DFT results

Q: What does RPBE on rescaled r2SCAN geometries give for C at a vacancy trap on the N sublattice of vanadium nitride V$_{2}$N (#162) (energetically most favorable N site) (remark: not checked against measurements; the lowest interstitial has a host atom off its site, which may take a high barrier to reach; in the undisturbed crystal it would dissolve less, bind to vacancies more strongly and perhaps move faster)?
A: The log₁₀(N$_{vac}$/N$_{host}$) for a trapped C fraction of 0.5 at T = 100 °C is -27.1, the log₁₀(N$_{vac}$/N$_{host}$) for a trapped C fraction of 0.5 at T = 400 °C is -15.0 and the log₁₀(N$_{vac}$/N$_{host}$) for a trapped C fraction of 0.5 at T = 800 °C is -9.3.

Q: What does r2SCAN+rVV10 on rescaled r2SCAN geometries give for C at a vacancy trap on the Ru sublattice of ruthenium oxide RuO$_{2}$ (#136) (remark: not checked against measurements; run without spin, though r2SCAN would give the crystal moments)?
A: The log₁₀(N$_{vac}$/N$_{host}$) for a trapped C fraction of 0.5 at T = 100 °C is -59.3, the log₁₀(N$_{vac}$/N$_{host}$) for a trapped C fraction of 0.5 at T = 400 °C is -33.0 and the log₁₀(N$_{vac}$/N$_{host}$) for a trapped C fraction of 0.5 at T = 800 °C is -20.8.

Task: estimate the PBEsol on rescaled RPBE geometries result for the C–vacancy complex in Co (#194) (spin-polarized, FM order) (remark: not checked against measurements).
Answer: log₁₀(N$_{vac}$/N$_{host}$) for a trapped C fraction of 0.5 at T = 100 °C -6.0, log₁₀(N$_{vac}$/N$_{host}$) for a trapped C fraction of 0.5 at T = 400 °C -3.8 and log₁₀(N$_{vac}$/N$_{host}$) for a trapped C fraction of 0.5 at T = 800 °C -2.7

Task: estimate the DFT-r2SCAN result for C at a vacancy trap on the N sublattice of titanium aluminum nitride TiAlN$_{2}$ (#141) (remark: not checked against measurements).
Answer: log₁₀(N$_{vac}$/N$_{host}$) for a trapped C fraction of 0.5 at T = 100 °C -91.7, log₁₀(N$_{vac}$/N$_{host}$) for a trapped C fraction of 0.5 at T = 400 °C -50.8 and log₁₀(N$_{vac}$/N$_{host}$) for a trapped C fraction of 0.5 at T = 800 °C -31.8